Simulation summary

Within HSE06+D3, tetragonal Pb₂TlO₂Br (No. 99) is found to have a calculated band gap of 1.9 eV.
monoclinic Ca₂Ba₃Si₂N₆ (No. 15) was studied in r2SCAN meta-GGA, where its density equals 4.69 g/cm³, its energy above competing phases equals -36 meV/atom and its cohesive energy equals 4.95 eV/atom.
Within PBEsol ΔSCF estimate, scaled to measurement, orthorhombic strontium bromide iodide (No. 62) is found to have an estimated energy of Ce³⁺'s lowest 4f-5d absorption of 4.04 eV.
hexagonal Nb₂Zr₃Ge₃ (No. 193) was studied in r2SCAN meta-GGA, where its net moment equals 0.0 μB/atom.
Rb₂NaGaF₆:Cr3+ (3 GPa) was studied in embedded-cluster CASCI(3,5) on r2SCAN orbitals, where its ²E level equals 1.967 eV, its ⁴T2 absorption equals 1.780 eV and its emission energy equals 1.452 eV.
trigonal mercury(II) fluoride (No. 164) was studied in rev-vdW-DF2, where its net moment equals 0.0 μB/atom.
monoclinic Ac₂As₂O₇ (No. 6) was studied in r2SCAN meta-GGA, where its volume equals 15 Å³/atom.
Within r2SCAN meta-GGA, Hf2Si (I4/mcm) is found to have a density of 11.51 g/cm³, an energy above competing phases of -75 meV/atom, a cohesive energy of 6.59 eV/atom and a states at Fermi level of 0.38 per eV per atom. When it is measured, the density is 11.685 g/cm³ (X-ray).
Within HSE (33% exact exchange) defect energies in mass action, ZnTe with 10% CdTe, doped with 10^19.12 cm⁻³ P, grown at 1000 °C with anion share 0.33 and 10^0 bar of hydrogen, annealed at 400 °C is found to have a log10 of the holes per cm³ of 19.12, a log10 of the compensating charge per cm³ of 16.74 and a supersaturation of -0.163 eV.
Within r2SCAN meta-GGA, the (1 3 0) β-tungsten monoboride surface (No. 63) is found to have a surface energy of 2.5 J/m2.
Within DD-r2SCANH with spin-orbit coupling, tetragonal copper(I) perrhenate (No. 82) is found to have an excess of the least direct gap over the band gap by DD-r2SCANH of 0.00 eV.
Within r2SCAN+rVV10, orthorhombic Al₄GaGe₃Te₄ (No. 31) is found to have an exfoliation energy of 16.0 meV/Å² and an exfoliation energy without the dispersion term of 3.7 meV/Å².